According to r2SCAN with spin–orbit coupling, conduction electrons in WO3 (tungsten trioxide) (Im-3) (remark: The undoped crystal's own electrons and holes change the coefficient by 10 μV/K or more up to 10¹⁸ per cm³ at 900 K, and the second set's often at heavier doping and lower temperature too. Those values hang on the gap, and on giving electrons and holes the same relaxation time. r2SCAN usually makes a gap too narrow. HSE06 gives these bands a gap of 1.89 eV) has a thermoelectric power at 300 K and a carrier density of 1e+18 cm⁻³ of -423 μV K⁻¹, a thermoelectric power at 300 K and a carrier density of 1e+19 cm⁻³ of -235 μV K⁻¹, a thermoelectric power at 300 K and a carrier density of 1e+20 cm⁻³ of -113 μV K⁻¹ and a thermoelectric power at 300 K and a carrier density of 1e+21 cm⁻³ of -45 μV K⁻¹.
At the HSE06 with spin–orbit coupling level, mobile holes (h⁺) in Ba2F2Te (I4/mmm) shows a thermoelectric power at 300 K and a carrier density of 1e+18 cm⁻³ of 539 μV K⁻¹, a thermoelectric power at 300 K and a carrier density of 1e+19 cm⁻³ of 342 μV K⁻¹, a thermoelectric power at 300 K and a carrier density of 1e+20 cm⁻³ of 151 μV K⁻¹ and a thermoelectric power at 300 K and a carrier density of 1e+21 cm⁻³ of 101 μV K⁻¹.
At the HSE06 with spin–orbit coupling level, mobile holes (h⁺) in F2Na2O8SiU2 (I41/amd) shows a thermoelectric power at 300 K and a carrier density of 1e+18 cm⁻³ of 564 μV K⁻¹, a thermoelectric power at 300 K and a carrier density of 1e+19 cm⁻³ of 368 μV K⁻¹, a thermoelectric power at 300 K and a carrier density of 1e+20 cm⁻³ of 192 μV K⁻¹ and a thermoelectric power at 300 K and a carrier density of 1e+21 cm⁻³ of 77 μV K⁻¹.
At the HSE06 with spin–orbit coupling level, conduction electrons in CaZr(BO3)2 (calcium zirconium borate) (R-3) shows a thermoelectric power at 300 K and a carrier density of 1e+18 cm⁻³ of -673 μV K⁻¹, a thermoelectric power at 300 K and a carrier density of 1e+19 cm⁻³ of -475 μV K⁻¹, a thermoelectric power at 300 K and a carrier density of 1e+20 cm⁻³ of -280 μV K⁻¹ and a thermoelectric power at 300 K and a carrier density of 1e+21 cm⁻³ of -112 μV K⁻¹.
According to HSE06 with spin–orbit coupling, conduction electrons in O3SnTa (C2) has a thermoelectric power at 300 K and a carrier density of 1e+18 cm⁻³ of -114 μV K⁻¹, a thermoelectric power at 300 K and a carrier density of 1e+19 cm⁻³ of -150 μV K⁻¹ and a thermoelectric power at 300 K and a carrier density of 1e+20 cm⁻³ of -31 μV K⁻¹.
According to HSE06 with spin–orbit coupling, electrons in SrZrSi3O9 (P-6c2) has a thermoelectric power at 300 K and a carrier density of 1e+18 cm⁻³ of -441 μV K⁻¹, a thermoelectric power at 300 K and a carrier density of 1e+19 cm⁻³ of -248 μV K⁻¹, a thermoelectric power at 300 K and a carrier density of 1e+20 cm⁻³ of -89 μV K⁻¹ and a thermoelectric power at 300 K and a carrier density of 1e+21 cm⁻³ of -73 μV K⁻¹.
According to r2SCAN with spin–orbit coupling, mobile holes (h⁺) in Sn2O(CN2) (tin(II) oxide carbodiimide) (Pccn) has a thermoelectric power at 300 K and a carrier density of 1e+18 cm⁻³ of 439 μV K⁻¹, a thermoelectric power at 300 K and a carrier density of 1e+19 cm⁻³ of 246 μV K⁻¹, a thermoelectric power at 300 K and a carrier density of 1e+20 cm⁻³ of 90 μV K⁻¹ and a thermoelectric power at 300 K and a carrier density of 1e+21 cm⁻³ of 24 μV K⁻¹.
At the r2SCAN with spin–orbit coupling level, mobile holes (h⁺) in Ga2O4Sn (Ama2) shows a thermoelectric power at 300 K and a carrier density of 1e+18 cm⁻³ of 731 μV K⁻¹, a thermoelectric power at 300 K and a carrier density of 1e+19 cm⁻³ of 533 μV K⁻¹, a thermoelectric power at 300 K and a carrier density of 1e+20 cm⁻³ of 335 μV K⁻¹ and a thermoelectric power at 300 K and a carrier density of 1e+21 cm⁻³ of 142 μV K⁻¹.